r2SCAN gives a defect pair of C substituting for N and Si substituting for B in hexagonal boron nitride (defect charge 0, lattice constants taken from experiment) (remark: such values missed their lab check, which had only other elements) an initial-state B 1s binding-energy shift from the perfect crystal (mean over 2 atoms 1.9 Å from the defect's centre) of -0.95 eV, an initial-state B 1s binding-energy shift from the perfect crystal (mean over 2 atoms 2.7 Å from the defect's centre) of 0.25 eV, an initial-state B 1s binding-energy shift from the perfect crystal (mean over 2 atoms 3.3 Å from the defect's centre) of 0.35 eV and an initial-state B 1s binding-energy shift from the perfect crystal (one atom 3.5 Å from the defect's centre) of -0.12 eV.